Simulation summary

MnRh2Ge (space group Fm-3m), on the lattice of MnCo2Ge
functional: SevenNet-0 (machine-learned potential)
lowest optical phonon at the zone centre (negative if imaginary): 216.5 cm⁻¹

InGa2As3 (space group #119), -1.2% equibiaxial strain in (001)
functional: PBEsol
lowest optical phonon at the zone centre (negative if imaginary): 53.39 cm⁻¹

TaCrN2 (space group #25)
functional: MACE-MPA-0 (machine-learned potential)
lowest optical phonon at the zone centre (negative if imaginary): 113.2 cm⁻¹

Ca6PSbCl6 (space group #123)
functional: PET-OMAD-S (machine-learned potential)
lowest optical phonon at the zone centre (negative if imaginary): 53.07 cm⁻¹

Cs2Zn3N2O (space group #191)
functional: SevenNet-l3i5 (machine-learned potential)
lowest optical phonon at the zone centre (negative if imaginary): -130.9 cm⁻¹

MgGeTi2O6 (space group #146)
functional: SevenNet-l3i5 (machine-learned potential)
lowest optical phonon at the zone centre (negative if imaginary): -123.5 cm⁻¹

PbSi7C8 (space group #156), at a pressure of 5 GPa
functional: r²SCAN
lowest optical phonon at the zone centre (negative if imaginary): 62.83 cm⁻¹

Ti2IrCu (space group #11)
functional: LDA
lowest optical phonon at the zone centre (negative if imaginary): 73.87 cm⁻¹

K5Cl4I (space group #166), at a pressure of 1 GPa
functional: PBEsol
lowest optical phonon at the zone centre (negative if imaginary): 42.74 cm⁻¹
mean electronic relative permittivity: 2.603
long-wavelength refractive index (mean over directions): 1.613
birefringence (extraordinary less ordinary index): -0.015

LiMn6In3Sb3 (space group #187)
functional: SevenNet-0 (machine-learned potential)
lowest optical phonon at the zone centre (negative if imaginary): 14.83 cm⁻¹

In2AsP (space group #115)
functional: PBEsol
lowest optical phonon at the zone centre (negative if imaginary): 55.47 cm⁻¹

Nb2TiRe (space group #10), +2.4% equibiaxial strain in (001)
functional: PET-OMAD-S (machine-learned potential)
lowest optical phonon at the zone centre (negative if imaginary): 135.9 cm⁻¹

AuCu2 (space group #164), uniaxial strain ε = -1% along [0001]
functional: revPBE
lowest optical phonon at the zone centre (negative if imaginary): 62.94 cm⁻¹

TiAl2 (space group #65), -1.2% equibiaxial strain in (001)
functional: PET-OMAD-S (machine-learned potential)
lowest optical phonon at the zone centre (negative if imaginary): 222.9 cm⁻¹

Li2AuSb (space group #216)
functional: PET-MAD-S 1.6 (machine-learned potential)
lowest optical phonon at the zone centre (negative if imaginary): 86.01 cm⁻¹

Mg4HfSnO8 (space group #10)
functional: PBEsol
lowest optical phonon at the zone centre (negative if imaginary): 96.43 cm⁻¹
mean electronic relative permittivity: 3.627
long-wavelength refractive index (mean over directions): 1.905

TiZr2O6 (space group Immm), at 1.5 GPa
functional: MACE-MPA-0 (machine-learned potential)
lowest optical phonon at the zone centre (negative if imaginary): -135.3 cm⁻¹

Ga4N3P (space group #38)
functional: PBEsol
lowest optical phonon at the zone centre (negative if imaginary): 92.42 cm⁻¹

InGaNAs (space group #8)
functional: MACE-MPA-0+D3(BJ) (machine-learned potential)
lowest optical phonon at the zone centre (negative if imaginary): 29.02 cm⁻¹

TiMoCoNi (space group #216)
functional: EAM (force field)
lowest optical phonon at the zone centre (negative if imaginary): 187.3 cm⁻¹

Co3Fe (space group Pm-3m)
functional: PBE
lowest optical phonon at the zone centre (negative if imaginary): 190.0 cm⁻¹

Na2O (space group #224)
functional: LDA
lowest optical phonon at the zone centre (negative if imaginary): -53.82 cm⁻¹

Nb4BPSe2 (space group #164)
functional: SevenNet-l3i5 (machine-learned potential)
remark: doubtful: it relaxed to a cell whose proportions differ from the given one's by over 8%
lowest optical phonon at the zone centre (negative if imaginary): 51.93 cm⁻¹

CaY (space group #221), uniaxial strain ε = -3% along [110]
functional: PBE
lowest optical phonon at the zone centre (negative if imaginary): 168.9 cm⁻¹